compound; space group; system; functional; remark; result
CoAl; Pm-3m; Br migration by the interstitial mechanism, at the highest saddle for diffusion in three dimensions, Br next to 2 Co and 3 Al, host Al displaced off the lattice sites; r2SCAN; run without spin, though r2SCAN would give the crystal moments; "Br Bader charge -1.17 e; Bader atomic volume of bromine 16.6 Å3"
α-cristobalite SiO2(101) surface with 4.9 single silanol groups per nm²; -; "Br atom (in a molecule with no bond to the surface; bonded to 3 F) of intact adsorbed BrF3, coverage 0.61 × 10¹⁴ cm⁻²"; r²SCAN on r²SCAN+rVV10 geometries; less sure, as electrons probably drifted into a level that the hole pulls down; "atoms-in-molecules (AIM) charge on Br with the core vacancy present and its charge counted 1.64 e; Bader electron gain ΔN of the adsorbate in response to core ionization (overestimates the transferred charge) 0.34"
TaN; P-6m2; Br trapped at a vacancy of Ta, Br next to 6 N and 7 Ta; r2SCAN; -; "Br Bader charge -0.24 e; Bader atomic volume of bromine 16.3 Å3"
an extra Br atom in amorphous TaN; -; in one cell, at the most stable site, with nearby atoms Ta 2.67, Ta 2.70, N 2.74, Ta 2.88, Ta 2.88, N 2.94, Ta 3.02 Å away; r2SCAN; "a most stable site has a host atom moved to another place, and a lower one may have been missed; a learned potential made the glass"; "q_Bader(Br) -0.61 e; approx. partial volume V_Br 24.9 Å3; maximum host-atom displacement (N atom) 3.11 Å"
intermetallic Ni3Al; Pm-3m, cubic; bromine interstitial defect, ground-state configuration, Br in 6-fold Ni coordination, matrix Ni forced out of lattice positions; r2SCAN; run without spin, though r2SCAN would give the crystal moments; "Br Bader charge -0.52 e; Bader atomic volume of bromine 14.6 Å3"
bare W(110); -; "Br atom (bonded to 3 W of the surface; one of 2 alike) of reacted Br2 (split into 2 × Br (on W)), coverage 0.88 per nm²"; r²SCAN on r²SCAN+rVV10 geometries; other products may be lower; "initial-state Bader charge of Br (no core hole) -0.54 e; atoms-in-molecules (AIM) charge on Br with the core vacancy present and its charge counted -0.07 e; Bader electron gain ΔN of the adsorbate in response to core ionization (overestimates the transferred charge) 0.55"